Computed values

compound & case & functional & remark & transition-state energy (relative to the separated reactants) [eV] & activation barrier (from the adsorbed state) [eV] & shift of the transition-state energy by the inhibitor (inhibited less uninhibited surface, each at its best site) [eV] \\
\hline
bare C54-TiSi2(001) & reaction Hf(NMe2)4 → C8H23HfN4* + H* (by C-H scission; Hf(NMe2)4 = tetrakis(dimethylamido)hafnium) at a full inhibitor layer of pyridine (bound by pyridine → C5H4N* + H*; 3.8 per nm²), less one molecule per cell,, 1.57 nm² cell & optB88-vdW//r2SCAN+rVV10 & not checked against measurements; from a constrained structure, not a true saddle; its electronic state is in doubt; the slab has a lower form & 0.66 & 1.83 & 2.97 \\